When Mn1 Na2 Se4 Si1 (P-4) (+1% equibiaxial strain in (100)) is calculated with evGW0@r2SCAN, the computed smallest direct gap is 3.354 eV. When Pd3 Pt3 Y2 (Pmmm) (+3% equibiaxial strain in (001)) is calculated with SevenNet-0 (machine-learned potential), the energy relative to the unstrained cell is 12.46 meV/atom and the mean in-plane stress, positive in tension is 3.515 GPa.